DFT results

Task: estimate the HSE result for SrZnF6 in P-1.
Answer: maximum magnitude of the atomic-sphere moment μ(F) 0.48 μ_B